Simulation summary

PuRh$_{3}$ (space group Pm$\bar{3}$m), (111)-oriented surface, 4.5 Å film by MACE-MPA-0 (machine-learned potential) → surface energy 1.50 J/m2
Co$_{4}$ZnGa$_{3}$ (space group R$\bar{3}$m), (10$\bar{1}$0)-oriented surface, 5.8 Å film by HSE06 (remark: doubtful: it includes the strain energy of another functional's geometry) → surface energy 1.04 J/m2
Sc$_{2}$Te$_{3}$ (space group R$\bar{3}$c), (0001)-oriented surface, 9.9 Å film by LDA (remark: doubtful: it includes the strain energy of another functional's geometry) → surface energy 0.12 J/m2
YS$_{2}$ (space group P2$_{1}$/c), (001)-oriented surface, 7.7 Å film by LDA (remark: doubtful: it includes the strain energy of another functional's geometry) → surface energy 1.02 J/m2
Eu (space group P6$_{3}$/mmc), (10$\bar{1}$0)-oriented surface, 9.9 Å film by SevenNet-l3i5 (machine-learned potential) → surface energy 0.23 J/m2
NaCl-type NpS, (001)-oriented surface, 8.1 Å film by HSE06 (remark: doubtful: it includes the strain energy of another functional's geometry) → surface energy 0.07 J/m2
CaLaZnIn (space group F$\bar{4}$3m), (110)-oriented surface, 5.3 Å film by vdW-DF3-opt1 (remark: doubtful: it includes the strain energy of another functional's geometry) → surface energy 0.84 J/m2
Ti$_{3}$NbC$_{2}$N$_{2}$ (space group R3m), (11$\bar{2}$0)-oriented surface, 7.6 Å film by r²SCAN+rVV10 (remark: doubtful: it includes the strain energy of another functional's geometry) → surface energy 3.48 J/m2
Al2SiSe (space group I-42d), (110) surface, 8.0 Å film by HSE06 (remark: doubtful: it includes the strain energy of another functional's geometry) → surface energy 0.75 J/m2
Sc$_{2}$VC$_{2}$ (space group C2/c), (110)-oriented surface, 9.1 Å film by OFR2 (remark: doubtful: it includes the strain energy of another functional's geometry) → surface energy 2.37 J/m2
BaPd2Au (space group R-3m), (11-20) surface, 11.6 Å film by HISS (remark: doubtful: it includes the strain energy of another functional's geometry) → surface energy 0.81 J/m2
SrAg$_{2}$SbAs (space group P4/nmm), (100)-oriented surface, 11.5 Å film by MS1 (remark: doubtful: it includes the strain energy of another functional's geometry) → surface energy 0.64 J/m2
perovskite YRuO$_{3}$, (100)-oriented surface, 5.8 Å film by HSE06 (remark: doubtful: it includes the strain energy of another functional's geometry) → surface energy 1.60 J/m2
TiTaCo$_{2}$ (space group P4/mmm), (110)-oriented surface, 8.0 Å film by r2SCAN → surface energy 2.39 J/m2
KInSbH (space group R3m), (11$\bar{2}$0)-oriented surface, 13.6 Å film by HISS (remark: doubtful: it includes the strain energy of another functional's geometry) → surface energy 0.42 J/m2
PtNi2Cu3 (space group P-6m2), (11-20) surface, 3.9 Å film by PBEsol → surface energy 2.18 J/m2
Ta$_{2}$WB$_{2}$ (space group P4/mbm), (100)-oriented surface, 18.2 Å film by PET-OMat-S (machine-learned potential) → surface energy 3.51 J/m2
MgHf$_{2}$Zr (space group P4mm), (110)-oriented surface, 10.9 Å film by r2SCAN → surface energy 1.66 J/m2
FeRh$_{2}$In (space group Fm$\bar{3}$m), (110)-oriented surface, 4.4 Å film by HSE06 (remark: doubtful: it includes the strain energy of another functional's geometry) → surface energy 1.66 J/m2
anti-K2NiF4-type K$_{4}$OBr$_{2}$, (100)-oriented surface, 5.1 Å film by r²SCAN+D4 → surface energy 0.22 J/m2
InAlBP$_{3}$ (space group P3m1), (11$\bar{2}$0)-oriented surface, 9.3 Å film by HSE06 → surface energy 0.37 J/m2
AlCu (space group P2$_{1}$/m), (010)-oriented surface, 8.0 Å film by vdW-DF-C09 → surface energy 1.78 J/m2
AlB2-type ThSi$_{2}$, (11$\bar{2}$0)-oriented surface, 12.3 Å film by r²SCAN+SOC → surface energy 0.97 J/m2
PdAu$_{2}$Al$_{6}$ (space group Immm), (100)-oriented surface, 6.3 Å film by SG4 (remark: doubtful: it includes the strain energy of another functional's geometry) → surface energy 1.42 J/m2
V$_{3}$W$_{6}$Cr$_{2}$ (space group C2/m), (110)-oriented surface, 12.7 Å film by PBEsol → surface energy 3.58 J/m2
Cd5S3Te2 (space group Imm2), (100) surface, 8.6 Å film by r2SCAN → surface energy 0.32 J/m2
Lu$_{2}$ZrO$_{5}$ (space group Cmcm), (001)-oriented surface, 10.7 Å film by PBEsol → surface energy 1.42 J/m2
MgHgZnS$_{3}$ (space group Imm2), (010)-oriented surface, 4.0 Å film by HSE06 → surface energy 0.32 J/m2
NbNi2Si2 (space group I4/mmm), (100) surface, 5.4 Å film by PBEsol → surface energy 2.59 J/m2
HfS (space group I4$_{1}$md), (110)-oriented surface, 13.1 Å film by HSE06 (remark: doubtful: it includes the strain energy of another functional's geometry) → surface energy 1.78 J/m2
PdAu (space group Pmma), (100)-oriented surface, 4.7 Å film by HSE06 (remark: doubtful: it includes the strain energy of another functional's geometry) → surface energy 1.09 J/m2
CdSn$_{4}$Se$_{5}$ (space group I4/m), (100)-oriented surface, 9.3 Å film by HSE06 (remark: doubtful: it includes the strain energy of another functional's geometry) → surface energy 0.18 J/m2